DFT results

compound  space group  system  theory  remark  result  measured
TiCo7Ni  Imm2  -  GGA-PBEsol  -  density ρ 8.921 g cm⁻³; average nearest-neighbor distance 2.405 Å; lattice parameter a 3.491 Å; b 7.440 Å; unit-cell parameter c 7.441 Å; Ni–neighbour distance averaged over the 12 closest atoms 2.462 Å  -
ZrTeSe₄  C2/m, #12  two-dimensional (2D) nanosheet, number of layers: 2  MACE-MPA-0+D3(BJ) (machine-learned potential)  -  cleavage energy 0.42 J/m2  -
CaRuRhAs₂(100)  I4̄m2, #119  film thickness 8.2 Å  r²SCAN  -  calculated band-gap energy 0.00 eV  -
trigonal LuH₃  -  neutral Oᵢ, 24-atom simulation cell, H-rich chemical potentials  HSE  doubtful: it includes the strain energy of another functional's geometry  formation energy E_f -2.93 eV  -
Mg₃Sc₃CuGe₂(101̄0)  P6̄2m, #189  film thickness 6.0 Å  GGA-PBEsol  -  density of states N(E) averaged over approximately EF ± 0.2 eV 0.548 states/eV per atom  -
ZnCd₃Ga₂N₂O₄  P1, #1  -  HSE  -  density ρ 6.367 g cm⁻³; average nearest-neighbor distance 1.979 Å; lattice parameter a 5.474 Å; b 5.872 Å; unit-cell parameter c 5.899 Å; Zn–neighbour distance averaged over the 4 closest atoms 2.032 Å  -
Sr5AgO6  C2/m  -  r2SCAN+D4  -  E_form -2.49 eV per atom  -
HfTiGe  P4/nmm, #129  Zr_Hf, 1 out of 8  HSE  -  substitution energy -0.23 eV  -
Cs₂NaCrF₆(110)  Fm3̄m, #225  film thickness 9.2 Å  GGA-PBEsol  -  γ_surf 0.39 J/m2  -
NbS2  -  Se substituting for S in a sheet, 1 in 24  r²SCAN  doubtful: the cells may differ in a second way, such as a distortion that only some of them made, so their differences needn't come from the stated change  substitution energy -0.14 eV  -
NaCl-type GdBi  -  -  CHGNet 0.3.0 (machine-learned potential)  -  V/N 32.7 Å3/atom  -
MoRhPt(110)  I4mm, #107  film thickness 7.7 Å  r2SCAN+SOC  -  density of states N(E) averaged over approximately EF ± 0.2 eV 1.040 states/eV per atom  -
ZnSe(112̄0)  R3m, #160  film thickness 9.9 Å  HSE  -  electron affinity χ 3.45 eV  ZnSe (F-43m): electron affinity 4.09 eV (300 K)
Ca₃PdAg₂  P4/mmm, #123  neutral V_Ag, 24-atom supercell, elemental reference states  PET-MAD-S 1.6 (machine-learned potential)  -  formation energy E_f 0.72 eV  -
In₃Ga₂P₄Sb(010)  Cm, #8  film thickness 8.2 Å  r²SCAN  -  valence band maximum below the vacuum level 5.36 eV  -
Cs₂WOBr₅  I4mm, #107  -  AM05  doubtful: the average over energy may be far from the value at the Fermi level itself, and can even change the other way  density of states N(E) averaged over approximately EF ± 0.4 eV 0.283 states/eV per atom  -
NbCu₂  P6/mmm, #191  -  HISS  doubtful  density of states N(E) averaged over approximately EF ± 0.4 eV 0.259 states/eV per atom  -
Ca₄GaP  P4/mmm, #123  -  r2SCAN+SOC  -  density of states N(E) averaged over approximately EF ± 0.4 eV 0.406 states/eV per atom  -
In3Se4  C2/m  (110) surface, 11.4 Å film  GGA-PBEsol  -  γ_surf 0.25 J/m2  -
Hf₃S₂SeTe₃  P31m, #157  neutral V_Te, periodic cell with 27 atoms  r2SCAN+D3(BJ)  -  average outward displacement of the defect's nearest neighbors 0.285 Å; maximum change in position of a host atom 0.295 Å  -
CaZn2Si2  I4/mmm  Al substituting for Si, 1 in 10  BEEF-vdW  doubtful: it includes the strain energy of another functional's geometry  substitution energy -0.05 eV  -
Sr₂TiRuO₆  Fm3̄m, #225  Al_Ru, 1 out of 4  GGA-PBEsol  -  electron spin polarization in an energy window around EF -55.60 %; total spin moment per cell 6.938 μ_B; largest on-site spin moment 1.258 μ_B  -
Pt₅AgSi  P4/mmm, #123  neutral Hᵢ, 28-atom supercell, elemental reference states  GGA-PBEsol  -  formation energy E_f -0.07 eV  -
Pb₄SnSe₅  C2/m, #12  -  r²SCAN  -  V/N 29.0 Å3/atom  -